DFT results

PBEsol on HSE06 geometries run on silicon, (Zn_Si–Cu_i) defect complex, charge +1, spin 1, about C3v symmetry, nucleus: Si with 3 Si at 2.35 Å, 1 Zn at 2.55 Å and 1 Cu at 2.58 Å, with the most spin, mean of 3 alike (remark: the ground state is unsure; probably depends on the cell's size; the isotropic part lacks core polarization) finished: A_iso(²⁹Si) = -18.6 MHz, ²⁹Si anisotropic hyperfine parameter b (with A∥ = a + 2b) = -8.10 MHz
HSE06 run on 4H-silicon carbide, Vac_Si defect, 4H polytype, charge -1, spin 3/2, on the hexagonal site of Si, about C3v symmetry, nucleus: Si with 4 C at 1.83 to 1.91 Å, 1.83 Å from the atom with the most spin, mean of 9 alike (remark: the isotropic part lacks core polarization) finished: A_iso(²⁹Si) = 8.93 MHz, ²⁹Si anisotropic hyperfine parameter b (with A∥ = a + 2b) = -0.23 MHz